Calculated properties

HfTiFe (space group Imma, no. 74) was studied in r²SCAN, where its L* value equals 81, its CIE 1976 a* coordinate equals -2, its b* equals 4 and its chroma (C*ab) equals 4. Within r2SCAN shifted to the HSE06 gap, CuWO3F2 (space group P2_1/m, no. 11) is found to have an E_onset (direct absorption, α = 1/μm) of 4.57 eV, a calculated absorption edge offset above Eg of 0.15 eV, an E_onset (direct absorption, α = 10/μm) of 4.86 eV, a direct absorption coefficient at 589 nm of 0.00 per μm and a η_max of an ideal 0.5 μm thick solar cell (direct transitions only) of 0.0 %. Within r2SCAN+U, Ba7Cr(BO3)6 (space group P-1) is found to have an electron effective mass me* at 9° to [1−1−1] of 30 m0 and an effective electron mass at 20° to the a* axis of 43 m0. Within r²SCAN, Sc2Pd5In (space group Pbam, no. 55) is found to have an optical dielectric constant (real part, 633 nm) of 7.8 and an ε″(633 nm) of 28. Co4MnS8 (space group C2/m, no. 12) was studied in r²SCAN, where its compression modulus equals 71 GPa. C6H6ClO2PSn (space group P-1) was studied in r2SCAN+rVV10, where its electron effective mass for density of states calculations equals 3.6 m0, its effective conduction band density of states (300 K) equals 1.7e+20 cm⁻³, its ΔE to next CB equals 0.18 eV, its hole effective mass mh* equals 8.5 m0, its density-of-states mass md* for holes equals 6.4 m0 and its effective density of states in the valence band at room temperature equals 4.1e+20 cm⁻³. Within r2SCAN+rVV10, La2ZnSnBi3 (space group P-4m2, no. 115) is found to have a band center ε_6p − EF of occupied Bi states of -2.12 eV. Within r2SCAN+rVV10, GeAsP (space group P2_1, no. 4) is found to have an inverse volume compressibility of 25.3 GPa.